| Formula | Symmetry | System | Method | Remark | Result |
|---|---|---|---|---|---|
| HfSnGeSiO8 | Cmm2 | 1 + 1 superlattice | DFT (r2SCAN) | - | density 7.005 g/cm³; mean distance to the nearest neighbour 1.862 Å; lattice constant a 6.391 Å; lattice constant b 6.513 Å; lattice constant c 5.989 Å; mean distance from Sn to its 6 nearest neighbours 2.053 Å |
| Y$_{2}$Te$_{2}$Se | - | ultrathin sheet, bilayer, one layer rotated by 180°, Te directly above Te | r2SCAN+D3(BJ)-ATM | - | binding energy of the two layers 0.150 J/m² |
| Hf2Zr2CN3 | Cm | 4 + 4 superlattice | DFT (r2SCAN) | - | density of states within about 0.4 eV of the Fermi level 0.266 states/eV per atom |
| PbBi2Te4 | - | sheet, two layers, parallel, Te over Te | DFT (LDA) | - | theoretical smallest direct gap 0.884 eV |
| Al$_{2}$Ga$_{2}$P$_{2}$AsSb | P$\bar{4}$ | 2/2 SL | DFT (PBEsol) | - | mean electron mass 0.15 electron masses |
| Hg2SSe2TeZn2 | R3m | superlattice, 2/2 stacking | DFT (PBEsol) | - | volume 26 Å³ per atom |
| ordered In$_{0.5}$Ga$_{0.5}$S | - | ultrathin sheet, parallel-stacked bilayer, S on top of S | r2SCAN+D3(BJ) | doubtful | electron affinity 4.0 eV |
| Nb$_{6}$InPt | P$\bar{4}$m2 | 2/2 SL | rSCAN | doubtful: it includes the strain energy of another functional's geometry | energy of formation -0.2 eV per atom |
| Mn$_{6}$ZnHgCN | P4/mmm | 2/2 SL | DFT (PBE) | - | density of states within about 0.4 eV of the Fermi level 0.733 states/eV per atom; spin polarisation near the Fermi level -19.32 % |
| Nb$_{4}$AlGaC$_{2}$ | P$\bar{6}$m2 | 1/1 SL | PET-OMat-S (machine-learned potential) | - | energy of formation -0.5 eV per atom |
| Co$_{4}$Mn$_{2}$TiSb | P4/mmm | 1/1 SL | DFT (PBE) | - | theoretical band gap 0.0 eV |
| ordered Hf$_{0.5}$Ti$_{0.5}$H$_{2}$ | P4/nmm | 2/2 SL | MACE-MPA-0 (machine-learned potential) | doubtful: it relaxed to a cell whose proportions differ from the given one's by over 8% | bulk modulus 168 GPa |
| Ce$_{2}$TeI$_{2}$ | - | ultrathin sheet, parallel-stacked bilayer, I on top of Ce | PBE+D3(BJ) | - | net moment 0.5 μB per atom |
| Hf$_{2}$N$_{2}$IBr | - | ultrathin sheet, bilayer, one layer rotated by 180°, I directly above N | PBE+D3(BJ) | - | binding energy of the two layers 0.329 J/m² |
| Sn4S2SeTe | Pm | - | GW (G₀W₀@PBE) | - | theoretical band gap 0.5 eV |
| Sb$_{2}$Se$_{2}$Te | - | ultrathin sheet | DFT (LDA) | doubtful | electron affinity 4.5 eV |
| FeBr$_{2}$ | - | ultrathin sheet, parallel-stacked bilayer, Br on top of Br | DFT (LDA) | - | density of states within about 0.2 eV of the Fermi level 0.871 states/eV per atom; spin polarisation near the Fermi level -99.99 %; largest spin moment on one atom 3.478 μB; binding energy of the two layers 0.097 J/m² |
| ordered Sr$_{0.5}$Ca$_{0.5}$H$_{2}$ | P4/mmm | 1/1 SL | PBE+D3(BJ) | doubtful: the gap is so narrow that the bands may be inverted | hole mass (harmonic mean over directions) 0.295 m_e |
| BaSrZnMoO$_{6}$ | F$\bar{4}$3m | 1/1 SL | PET-OMAD-S+D3(BJ) (machine-learned potential) | - | shear modulus (Hill average) 67.81 GPa; Young's modulus (Hill average) 177.1 GPa; highest zone-centre vibration of the computed cell 821.8 cm⁻¹; Poisson's ratio (Hill average) 0.306; longitudinal speed of sound in a polycrystal 6.155 km/s; transverse speed of sound in a polycrystal 3.254 km/s |
| In$_{2}$Ga$_{2}$Sb$_{3}$P | Cmm2 | 1/1 SL | DFT (r2SCAN) | - | density of states within about 0.4 eV of the Fermi level 0.028 states/eV per atom |
| ZnCdHg$_{2}$S$_{4}$ | Pm | 1/1 SL | GLLB-SC | - | hole mass (harmonic mean over directions) 0.287 m_e |
| ordered In$_{0.5}$Ga$_{0.5}$Te | - | ultrathin sheet, 2L, θ = 0°, Te-over-hollow registry | vdW-DF-cx | - | theoretical band gap 0.9 eV |
| CdF$_{2}$ | - | ultrathin sheet | PBE+D3(BJ) | - | theoretical band gap 3.8 eV |
| CsSnClIBr | Pmmm | 2/2 SL | AM05 | - | energy of formation -1.3 eV per atom |
| NbPbSi$_{2}$C$_{2}$Sn$_{2}$ | Pm | 1/1 SL | PBEsol+SOC | - | density of states within about 0.4 eV of the Fermi level 0.326 states/eV per atom |
| MnCuCdIn | P4mm | - | DFT (r2SCAN) | doubtful: it includes the strain energy of another functional's geometry | energy of formation 0.1 eV per atom |
| BaSrMoWO$_{6}$ | P4/mmm | 2/2 SL | DFT (PBE) | - | energy of formation -2.4 eV per atom |
| BiSbSe2Te | - | sheet, two layers, parallel, Se over Se | MACE-MPA-0+D3(BJ) (machine-learned potential) | - | binding energy of the two layers 0.201 J/m² |
| NbWGeSi3 | Cm | - | DFT (PBE) | - | density of states within about 0.4 eV of the Fermi level 0.262 states/eV per atom |
| TiMo$_{2}$RuC$_{2}$ | Imm2 | - | PET-OMAD-S (machine-learned potential) | - | volume 12 Å³ per atom |
| GaSe | - | ultrathin sheet, bilayer, one layer rotated by 180°, Se directly above Se | DFT (LDA) | - | ionization potential 5.8 eV |
| WS2 | - | sheet | PBE+D3(BJ) | - | electron affinity 3.8 eV |